Calculated properties

bare rutile GeO2(110), ordered monolayer of the alcohol C8H18O (R-OH → RO* + H*, R = octyl, H* on a surface anion), 4.2 molecules per nm², 3 per cell by rev-vdW-DF2 (remark: this kind of calculation missed its lab check; sensitive to the slab's thickness; protons moved, so the layer isn't quite the equation's product) => SAM thickness (uncoated surface's top atom to molecules' top atom, H atoms excluded) 8.2 angstrom
reaction Cu(P(CH3)3)Cp(g) + 7/20 H2O(g) → Cu(s) + 19/20 CpH(g) + P(CH3)3(g) + 1/10 CO2(g) + 3/20 CO(g) by ωB97M(2) with measured sublimation enthalpies (remark: the same calculation in ωB97M-V missed its lab check) => 298 K reaction enthalpy 0.51 eV
amorphous In-Ga-Zn-O (In:Ga:Zn = 3:2:1), O atom (bonded to 2 In and 1 Ga; to 2 In, 1 Ga and 1 Zn without the defect; 3.67 Å from the defect) at interstitial H (charge +1; as a hydroxyl; nearest metals In at 2.4 Å, In at 2.6 Å, Ga at 3.0 Å, In at 3.1 Å and In at 3.3 Å) by HSE06 on r²SCAN geometries (remark: such values missed their lab check; a learned potential made the glass) => electric quadrupole coupling constant C_Q of the O-17 nucleus -4.69 MHz
an O vacancy with added H near the interface of amorphous ZrO2 on amorphous Al2O3, 1.9 Å into the amorphous Al2O3 from interface 1 by DFT-HSE06 (remark: one site in one model; includes a wider rearrangement of the stack; not checked against measurements) => E_bind (> 0 if bound) relative to interstitial H 4.7 Å into amorphous Al2O3, EF at CBM (a-ZrO2) -0.70 eV
pristine InP (110) facet, N atom (in H3N2; bonded to H and N, and to In of the surface) of the adsorbed product of the step N2H4 → NHNH2* + H* (N2H4 dissociates at a bond to H), adsorption density 0.68 nm⁻² by r²SCAN on r²SCAN+rVV10 geometries (remark: the product may have lower forms) => ground-state q_Bader(N) -0.87 e, q_Bader(N) with the core hole (hole charge included) -0.87 e, number of electrons gained by the adsorbate on core-hole formation from Bader analysis, which overestimates the charge transfer 0.44
Ga7AlAs8 (F-43m, #216), Si interstitial defect, ordered alloy by G0W0@r²SCAN + r²SCAN relaxation energies (remark: a lower state may be missing; spin-orbit coupling matters here, and is left out; not converged with the cell's size; not checked against measurements) => (2+/0) defect level above the top of the valence band 0.93 eV
Al3O3N glass, one Kr atom, min.-energy site, 1 cell, d(center–nearest atom) = 2.11 Å in pristine glass, min. contact d(Kr···O) = 2.55 Å by rev-vdW-DF2 on r²SCAN+rVV10 geometries (remark: not checked against measurements; a learned potential made the glass) => insertion energy (from the gas phase, negative when bound) 2.89 eV
shorted parallel-plate capacitor made of (0001)-oriented WZ Al0.67Sc0.33N and (111)-oriented, titanium-terminated TiN electrodes, 8-cation-plane film with zigzag chains of the minority cation, rock-salt TiN strained to the film lattice, abrupt single-domain model, top interface with Mo substituted for the electrode's first-plane metal, P directed toward it by r²SCAN+rVV10 (remark: not checked against measurements; the electrode is strained by up to 5.6%) => out-of-plane electric field E_film (negative if opposed to the polarization P) 5.8 MV/cm
m-hafnium(IV) oxide, La–Zr defect pair (La(Hf)–Zr(Hf)), charge +1, spin 1, about C1 symmetry, nucleus: Zr with 7 O at 2.05 to 2.20 Å, part of the defect, 2.05 Å from the atom with the most spin by PBEsol on HSE06 geometries (remark: the isotropic part lacks core polarization) => axial hyperfine parameter b of ⁹¹Zr (defined by A∥ = a + 2b) -0.18 MHz
bilayer of WSiGeN4 (N-Ge-N-W-N-Si-N from the bottom) on WSiGeN4 (N-Si-N-W-N-Ge-N from the bottom) in AbBcBbA AcCbCcA stacking, bottom-up stacking notation, uppercase anions by rev-vdW-DF2 (remark: not checked against measurements) => energy relative to AbBcBbA BaAcAaB stacking 71.11 meV per unit cell, vertical distance between the nearest atomic planes of adjacent layers 3.400 angstrom
CH3CH2OH* → CH3CHOH* + H* step on an Ru(0001) slab with 3.1 Me-amd per nm² already adsorbed, 1.59 nm² cell, Me-amd: N,N'-dimethylacetamidinate by harmonic transition-state theory on r²SCAN+rVV10//rev-vdW-DF2 (remark: the same calculation in rev-vdW-DF2 missed its lab check on clean surfaces' barriers) => log10 k_fwd (s⁻¹) at 200 °C 2.9, log10 k_fwd (s⁻¹) at 300 °C 4.5, log10 k_fwd (s⁻¹) at 400 °C 5.6, log10 of the backward rate constant in site⁻¹ s⁻¹ at 300 °C and unit coverages 7.1, log10 of the reactive sticking coefficient at 300 °C, neglecting site blocking by the layer -7.0
niobium trialuminide (I4/mmm, #139), D0₂₂ structure, equibiaxial tension in (001), normal direction relaxed by DFT-r2SCAN => strain along the plane normal under 0.8% biaxial strain -0.3 %, strain along the plane normal under 2% biaxial strain -0.7 %, strain along the plane normal under 4% biaxial strain -1.4 %, strain along the plane normal under 6% biaxial strain -2.2 %, strain along the plane normal under 8% biaxial strain -3.1 %, strain along the plane normal under 10% biaxial strain -4.0 %
C_O in the TiN(111)/m-HfO2(001)/TiN(111) stack, 1.4 Å from the outermost atomic plane of the electrode at interface 1, coordinated by 2 Hf and 1 Ti, 6.3×10¹³ cm⁻² by LAK (remark: one site in one model; the defect moves or rebonds away from this site; only its sign was checked against measurements) => electron injection barrier shift (positive = EWF increase) -0.04 eV
Au_2 on clean NiAl(110), lowest in energy among the flat-lying isomers by r²SCAN+rVV10 => r_min(Au-Au) within the cluster 2.86 angstrom, min. distance to a surface nickel atom 2.52 angstrom, net Bader charge of the cluster -1.33 e, net Hirshfeld spin moment of the cluster 0.0 μB, adhesion energy relative to the free cluster frozen in its supported geometry (positive = bound) 5.47 eV
RP Ba3Ti2O7, (001) thin film, -2% in-plane biaxial strain, I4/mmm, ideal Ruddlesden-Popper setting with a ≤ b by r²SCAN+rVV10 (remark: this method missed its lab check; r2SCAN+rVV10 missed a lab check of how strain shifts anatase's soft mode) => soft-mode fraction of the ionic dielectric constant along a 0.96, soft-mode dielectric strength normalised to the sum over all polar phonons (E ∥ b) 0.96
I-covered Rh(100) at a coverage of 7.0 I atoms/nm², starting from the clean surface, removal of one surface atom as RhI3(g), 1.15 nm² supercell by RPBE//r²SCAN+rVV10 (remark: not checked against measurements; an upper bound; its electronic state is in doubt; r2SCAN+rVV10's magnetism here may be an artefact) => ΔE_removal at the most favorable site found, with any ligands drawn from the surface 3.23 eV